Calculated properties

1. In$_2$La$_6$CN in Fm$\bar{3}$m: LAK DOS within ~0.4 eV of E$_F$ 0.458 states/eV per atom, energy relative to the composition-weighted average of La$_3$InN and La$_3$InC in their Pm$\bar{3}$m forms -8.635 meV per atom
2. hexagonal TiB$_2$, Pt substitutional on Ti ($\mathrm{Pt_{Ti}}$), sublattice concentration 1/8: HSE06 ΔE$_{sub}$ 5.64 eV
3. Cu$_3$Mn$_3$Se$_8$ in R$\bar{3}$m: PBEsol+DMFT long-time d-shell moment in the paramagnet (maximum over sites) 2.938 μB, instantaneous d-shell moment (maximum over sites) 3.226 μB
4. n = 2 Ruddlesden–Popper Ti$_2$Sr$_3$O$_7$, Ga substitutional on Ti ($\mathrm{Ga_{Ti}}$), sublattice concentration 1/8: r2SCAN unit cell dimension a 3.904 angstrom, lattice constant c 20.33 angstrom, mean dopant-site bond length (CN = 6) 1.982 angstrom, ΔV$_{atom}$/V$_{atom}$ 0.024 %
5. RhKRb$_2$Cl$_6$ in P$\bar{3}$m1: PET-OMat-S+D3(BJ) (machine-learned potential) lowest Γ-point phonon frequency excluding acoustic modes (imaginary reported as negative) 36.28 1/cm
6. Al$_2$B$_2$PAs$_3$ in P1: r2SCAN cell volume per atom 17.5 Å³/atom
7. RbSr2BiO5 in Immm, (100) surface, 8.5 Å film: PBEsol calculated lowest direct bandgap 1.109 eV
8. Ge$_2$C in I4$_1$/amd: r2SCAN cell volume per atom 15.2 Å³/atom